Crystal & Case & Functional & Result \\
\hline
initially clean W(110) surface with O at a coverage of 4.7 × 10¹⁴ cm⁻² & recoil ejection of WO from the surface, whole WO group kicked away from the surface along its normal, ligands shared with neighbours included, 10 W-W, 1 W-O and 2 O-W surface bonds, W 1.15 Å below the topmost atom, 0.85 nm² slab cell at 0 K, single trajectory, 16.07 eV recoil, fragment = kicked atoms and clinging ligands, less whatever has broken away & r2SCAN molecular dynamics & sphere-projected magnetic moment of the leaving fragment at 133.54 fs 4.17 μB; sphere-projected magnetic moment of the leaving fragment at 166.64 fs 4.34 μB; sphere-projected magnetic moment of the leaving fragment at 207.06 fs 4.51 μB \\
H-terminated Si(100)-(2×1) (initially one H per dimer atom) with 1.7 H atoms per nm² replaced by Br & recoil ejection of SiBr from the surface, kick along the outward normal to the group SiBr as a whole, which has 3 Si-Si bonds to the surface and whose Si lies 2.08 Å below the highest atom, 1.18 nm² cell at 0 K, one trajectory after a recoil of 19.06 eV, the departing fragment being the kicked atoms with any ligands that hung on them, less any that have broken away & r2SCAN molecular dynamics & sphere-projected magnetic moment of the leaving fragment at 9.02 fs 0.00 μB; sphere-projected magnetic moment of the leaving fragment at 18.4 fs 0.00 μB; sphere-projected magnetic moment of the leaving fragment at 28.02 fs 0.00 μB; sphere-projected magnetic moment of the leaving fragment at 37.97 fs 0.27 μB; sphere-projected magnetic moment of the leaving fragment at 50.03 fs 0.02 μB; sphere-projected magnetic moment of the leaving fragment at 60.82 fs 0.00 μB \\